cyclo[C(CH3)(O)CHCHCHCH] adsorbed on Ru(0001) was studied in rev-vdW-DF2 (remark: this method missed its lab check), where its formation energy relative to CH4(g), H2O(g) and H2(g) equals 4.79 eV.
Within HSE06 (relaxed in HSE06), fluorine interstitial defect in amorphous In-Ga-Zn oxide of metal composition In:Ga:Zn = 1:3:6 (fluoride site at q = -1, bond lengths F–Ga 1.99 Å and F–Zn 2.00 Å, E_F at the CBM, referenced to ½F2) (remark: a learned potential made the glass; not checked against measurements; one site in one model) is found to have a formation energy at charge -1 of -3.32 eV.
Within HSE06 (relaxed in HSE06), N_O in amorphous In-Ga oxide (In:Ga = 2:1) (parent site O, CN = 3: Ga 1.90 Å, In 2.03 Å, In 2.18 Å, Fermi level: CBM, references: ½N2, ½O2) (remark: a learned potential made the glass; not checked against measurements, and a related check on crystals missed; one site in one model) is found to have a formation energy at charge +1 of 4.89 eV, a formation energy at charge 0 of 4.73 eV and a formation energy at charge -1 of 4.65 eV.
Within r2SCAN+rVV10//rev-vdW-DF2, Ta(C2H5)Br4 adsorbed on the Al-terminated Al3Ta(110) surface (remark: the same calculation in rev-vdW-DF2 missed its lab check) is found to have an energy of formation from Ta(s), HBr(g), CH4(g) and H2(g) of -4.05 eV.
Within rev-vdW-DF2, MoCp adsorbed on Mo(110) (remark: this method missed its lab check) is found to have a reaction energy of formation from solid molybdenum, gaseous CH4 and gaseous H2 of 4.66 eV.
CH3CHCHC adsorbed at the Ru/Si-terminated (110) face of CsCl-type RuSi was studied in optB88-vdW//rev-vdW-DF2 (remark: the same calculation in rev-vdW-DF2 missed its lab check), where its reaction energy of formation from gaseous CH4 and gaseous H2 equals 3.73 eV.
BN(ads) on PtSi(011) (b < a < c setting) with outermost Si layer was studied in RPBE//rev-vdW-DF2 (remark: the same calculation in rev-vdW-DF2 missed its lab check), where its formation energy relative to BH3(g), NH3(g) and H2(g) equals 0.06 eV.
CCHCHCHCCH2CH2CO* on Rh(111) was studied in r2SCAN+rVV10//rev-vdW-DF2 (remark: the same calculation in rev-vdW-DF2 missed its lab check; the slab's lower magnetic state isn't used), where its formation energy relative to CH4(g), H2O(g) and H2(g) equals 7.58 eV.
Within r2SCAN+rVV10//rev-vdW-DF2, SiHCl2 on Si-precovered (16.1 nm⁻²), Si-terminated CoSi2(111) (1.12 nm² of surface per periodic cell) (remark: the same calculation in rev-vdW-DF2 missed its lab check on clean surfaces) is found to have a formation energy relative to HCl(g), SiH4(g) and H2(g) of -2.51 eV and an adsorption energy difference from the bare surface (positive if weaker) of 0.29 eV.
cyclo[CCCH2CHCCCHCH2] adsorbed on Ir(211) was studied in r2SCAN+rVV10//rev-vdW-DF2 (remark: the same calculation in rev-vdW-DF2 missed its lab check), where its reaction energy of formation from gaseous CH4 and gaseous H2 equals 8.03 eV.
CCCCC adsorbed on θ-CuAl2(001) with Al termination was studied in optB88-vdW//rev-vdW-DF2 (remark: the same calculation in rev-vdW-DF2 missed its lab check; the surface itself rearranges), where its reaction energy of formation from gaseous CH4 and gaseous H2 equals 8.45 eV.
Within rev-vdW-DF2, BO adsorbed on Si-terminated Mo3Si(110) (remark: this method missed its lab check) is found to have a formation energy relative to BH3(g), H2O(g) and H2(g) of -1.91 eV.
SiH3 on the silicon-terminated (021) surface of C49-phase TiSi2 (lattice parameters a < c < b) was studied in optB88-vdW//rev-vdW-DF2 (remark: the same calculation in rev-vdW-DF2 missed its lab check), where its reaction energy of formation from gaseous SiH4 and gaseous H2 equals -0.90 eV.
Within hybrid DFT (HSE06), an O vacancy holding one H in amorphous InGaZnO4 (cooled at 3 K/ps) (mean over 3 sites with 1 In + 1 Ga + 1 Zn around the site, Fermi level at the conduction band minimum, against ½O2 and ½H2) (remark: a learned potential made the glass; not checked against measurements) is found to have a formation energy at charge +1 of 3.23 eV.
self-trapped holes (a peroxide at charge +2) in amorphous In2O3 (on atoms within a few Å of an O site at the top of the valence band, originally bonded to In at 2.06 Å, In at 2.15 Å, In at 2.17 Å, Fermi level at the conduction band minimum, against the perfect film) was studied in HISS (remark: a learned potential made the glass; not checked against measurements, and a related check on crystals missed; a single hole may be bound too weakly; one site in one model), where its formation energy at charge +1 equals 1.65 eV.
an interstitial O2 molecule in amorphous In-Ga-Zn oxide (In:Ga:Zn = 4:1:1) (at a site beside a void where it rests at charge 0 as a triplet O2 molecule, with O bonded to In at 2.49 Å, and O bonded to no metal, Fermi level at the conduction band minimum, against O2 gas) was studied in hybrid DFT (HSE06) (remark: a learned potential made the glass; not checked against measurements, and a related check on crystals missed; without dispersion; one site in one model), where its formation energy at charge 0 equals 1.50 eV and its formation energy at charge -2 equals 0.28 eV.